Calculated properties

DFT-r2SCAN run on orthorhombic Sr6Pt(CN2)2N3 (No. 18) finished: elastic constant (C44) = 19.5 GPa, elastic constant (C55) = 23.0 GPa, elastic constant (C66) = 31.2 GPa
r²SCAN+rVV10 run on rhombohedral KNa2BiCl6 (No. 146) finished: mean Bader charge (K) = 0.87 e, mean Bader charge (Na) = 0.88 e, mean Bader charge (Bi) = 1.77 e, mean Bader charge (Cl) = -0.73 e
DFT-r2SCAN run on trigonal BaYPt2P2 (No. 164) (remark: metallic, and in good metals electrons carry most of the heat) finished: bulk over shear modulus = 2.35, longitudinal sound speed = 4.37 km/s, transverse sound speed = 2.28 km/s, mean sound speed = 2.55 km/s, Debye temperature = 273 K, minimum lattice thermal conductivity = 0.64 W/(m K)
r²SCAN+rVV10 shifted to the HSE06 gap run on (H3O)VF6 (P-1) finished: refractive index at long wavelengths = 1.69, electronic permittivity = 2.85, refractive index at 589 nm = 1.73, birefringence at long wavelengths = 0.030, birefringence at 589 nm = 0.030, Abbe number = 25
r²SCAN+rVV10 run on monoclinic Sr2PtBi2 (No. 12) finished: states at Fermi level with spin-orbit coupling = 0.39 per eV per atom
r²SCAN+U run on tetragonal Ba2CuMoO6 (No. 139) finished: nearest neighbours (Mo–O) = 1.91 Å, nearest neighbours (Cu–O) = 2.00 Å, nearest neighbours (Ba–O) = 2.79 Å
r²SCAN+U run on monoclinic Sr2CoScO5 (No. 4) finished: electron mass (along b) = 37 m_e
DFT-r2SCAN run on orthorhombic Mn2RhCu (No. 25) finished: site moments (Rh) = -0.11 μB, site moments (Cu) = 0.06 μB